First-principles data

Q: What does r2SCAN+rVV10 give for the Y_Zr defect in ZrInSb2 (Amm2, orthorhombic) (1-in-6 replacement)?
A: The density of states within about 0.4 eV of the Fermi level is 0.356 states/eV per atom.

Q: What does r2SCAN meta-GGA give for the V_Hf^× defect (next to 2 B and 4 C) in Hf4BC3 (Pm-3m, cubic) (32 atoms per supercell)?
A: The mean outward shift of the defect site's first shell of neighbours is 0.093 Å and the largest shift of a host atom is 0.126 Å.

Q: What does BEEF-vdW give for the Pt_Ni defect in La2YNi (P4mm, tetragonal) (1-in-8 replacement) (remark: doubtful: it includes the strain energy of another functional's geometry)?
A: The substitution energy is -1.5 eV.

Q: What does r2SCAN+SOC give for Bi substituting for Se (next to 1 Mo and 2 W) in W2TiMoSe8 (Pmm2) (1 in 16)?
A: The density of states within about 0.4 eV of the Fermi level is 0.403 states/eV per atom.

Q: What does MS-PBEl give for TiAl3-type Pd3In (I4/mmm, tetragonal) (remark: doubtful: the average over energy may be far from the value at the Fermi level itself, and can even change the other way)?
A: The density of states within about 0.4 eV of the Fermi level is 0.628 states/eV per atom.

Q: What does DFT-LDA give for the N_O defect (site 2 of 3) in CaMg3O4 (Pmmm, orthorhombic) (1-in-16 replacement)?
A: The net spin moment of the cell is 0.998 μB and the largest spin moment on one atom is 0.464 μB.

Q: What does GGA-PBEsol give for the V_Hg^× defect in Rb2PdHg2Cl8 (C2/m, monoclinic) (26-atom cell, chemical potentials of the pure elements)?
A: The formation energy is 1.3 eV.

Task: estimate the r2SCAN meta-GGA result for CoTeI (Pmmn).
Answer: density of states within about 0.4 eV of the Fermi level 0.379 states/eV per atom

Q: What does PBEsol+DMFT give for a (001) film of NiCuTe (about 12 Å thick (on the ordered crystal's own axes), with Fe for the outermost Cu)?
A: The largest lasting moment of a d shell in the paramagnet is 2.713 μB and the largest instantaneous moment of a d shell is 2.835 μB.

Q: What does mBEEF give for the V_Y^× defect in Y3RuGa3Ge2 (P31m, trigonal) (27-atom cell, chemical potentials of the pure elements) (remark: doubtful: it includes the strain energy of another functional's geometry)?
A: The formation energy is 3.6 eV.

Task: estimate the r2SCAN+D3(BJ) result for the Bi_Se defect (site 3 of 4) in Hf3TiSe4Te4 (P3m1, trigonal) (1-in-12 replacement).
Answer: lattice constant a 3.803 Å, lattice constant c 26.13 Å, mean distance from the doped site to its 3 nearest neighbours 2.919 Å and change in volume per atom 0.838 %

Task: estimate the vdW-DF-cx result for a neutral La vacancy in Ca2LaTaN4 (Pmn21) (32-atom cell).
Answer: net spin moment of the cell 2.998 μB and largest spin moment on one atom 0.466 μB

Q: What does r2SCAN meta-GGA give for the (11-20) surface of Sb4Te3 (R-3m) (4.3 Å film) (remark: doubtful)?
A: The work function is 4.5 eV.

Q: What does r2SCAN+D3(BJ) give for the V_Te^× defect (site 3 of 4) in Zr2TaNbTe8 (P-3m1, trigonal) (36 atoms per supercell) (remark: doubtful: the cells may differ in a second way, such as a distortion that only some of them made, so their differences needn't come from the stated change)?
A: The largest shift of a host atom is 0.405 Å.

Task: estimate the HISS+SOC result for the (100) surface of Sc2As (P4/nmm) (11.8 Å film).
Answer: computed band gap 0.0 eV

Task: estimate the PBEsol+DMFT result for the (100) surface of CoPtCu2 (I4/mmm) (3.6 Å film).
Answer: largest lasting moment of a d shell in the paramagnet 1.884 μB and largest instantaneous moment of a d shell 1.962 μB

Q: What does r2SCAN meta-GGA give for the Hf2CuGe2(010) surface (C2/m, monoclinic) (5.7 Å thick film)?
A: The density of states within about 0.2 eV of the Fermi level is 0.779 states/eV per atom.

Task: estimate the GGA-PBEsol result for Co5Ni3 (Cmmm).
Answer: density of states within about 0.4 eV of the Fermi level 1.104 states/eV per atom, spin polarisation near the Fermi level -65.21 % and largest spin moment on one atom 1.702 μB

Q: What does PBEsol+DMFT give for La2Co5IrRh4 (C2/m)?
A: The computed band gap is 0.0 eV.

Task: estimate the HSE06 hybrid DFT result for 6R-TaS2 (remark: doubtful: a reported test of magnetic order or of stability may not show what is said of it).
Answer: density of states within about 0.4 eV of the Fermi level 0.425 states/eV per atom

Q: What does r2SCAN meta-GGA give for Ir substituting for V in CV2 (P-3m1) (1 in 18)?
A: The substitution energy is 0.9 eV.

Q: What does GGA-PBEsol give for the TiMn2Ga5(100) surface (I4/mmm, tetragonal) (7.6 Å thick film)?
A: The density of states within about 0.2 eV of the Fermi level is 0.590 states/eV per atom, the spin polarisation near the Fermi level is -9.25 % and the largest spin moment on one atom is 3.135 μB.

Q: What does DD-RSH-CAM give for a neutral Y-on-Sc antisite in Y3Sc2InN6 (P-3m1) (36-atom cell)?
A: The computed widest gap near the Fermi level is 1.483 eV and the computed gap between filled and empty levels is 1.483 eV.

Task: estimate the HSE06 hybrid DFT result for the (10-10) surface of ScPtSn (P63mc) (7.8 Å film) (remark: doubtful: it includes the strain energy of another functional's geometry).
Answer: surface energy 1.7 J/m²